DFT results

GaSb (F-43m) with Ge on 1.56% of the Sb sites (2.7×10²⁰ cm⁻³), periodic array of neutral dopants, at the undoped r2SCAN+rVV10 lattice, no spin-orbit coupling by r2SCAN (remark: not checked against measurements) -> energy of the L-point electron valley measured from the conduction-band edge, without doping 0.194 eV, change from undoped to doped in the band-edge-referenced energy of the L conduction valley 0.006 eV, energy of the Δ valley (0.81 of the way from Γ to X) above the conduction band minimum in the undoped host 0.558 eV, shift in CB valley position relative to E_C after doping, at 0.81 of the distance from the zone center to X 0.009 eV
SiGe (F-43m) with a substitutional sulfur concentration of 1.5×10²¹ cm⁻³ (6.25% of the germanium sublattice), ordered alloy, neutral dopants in a periodic supercell, undoped r2SCAN lattice parameters, without SOC by LAK on r2SCAN geometries (remark: not checked against measurements; its carriers are neither clearly free nor bound) -> energy of the L-point electron valley measured from the conduction-band edge, without doping 0.450 eV
SiGe (F-43m) with O on 3.12% of the Ge sites (7.3×10²⁰ cm⁻³), ordered alloy, periodic array of neutral dopants, at the undoped r2SCAN lattice, site symmetry mm2, no spin-orbit coupling by TASK on r2SCAN geometries (remark: not checked against measurements) -> energy of the L-point electron valley measured from the conduction-band edge, without doping 0.541 eV, change from undoped to doped in the band-edge-referenced energy of the L conduction valley 0.083 eV